First-principles data

Crystal & System & Functional & Remark & Result \\
\hline
Si(100)-(2×1):Cl with one Cl per dimer Si atom & one impact of a neutral 25 eV Ne atom, perpendicular incidence, target point 0.1 Å from the highest Si, line 0.75 Å from Cl lying 1.9 Å above the top and 0.10 Å from Si lying at the top, substrate at 0 K & r²SCAN & not checked against measurements; one trajectory, not a mean & net energy change of the relaxed slab plus any departed species at rest, relative to the pristine slab and the free projectile 7.08 eV \\
reconstructed adsorbate-free β-Si$_3$N$_4$(0001) & one impact of a neutral 25 eV O atom, normal incidence, impact line 1.78 Å from a N atom 0.8 Å below the top and 0.46 Å from a Si atom 1.9 Å below the top, slab at 0 K & PBEsol on r2SCAN geometries & not checked against measurements; one trajectory, not a mean & lasting energy change of the relaxed slab holding the O and whatever left it, at rest, relative to the untouched slab and the free projectile -4.94 eV \\
fluorinated monoclinic HfO2(-111), with 18.3 F per nm² & one impact of a neutral 50 eV Ar atom, incident along the normal, aimed at a point 0.1 Å from the highest Hf atom, on a line that passes 0.54 Å from F 1.8 Å above the top and 0.10 Å from Hf at the top, slab at 0 K & PBEsol on r2SCAN geometries & not checked against measurements; one trajectory, not a mean & net energy change of the relaxed slab plus any departed species at rest, relative to the pristine slab and the free projectile 8.02 eV \\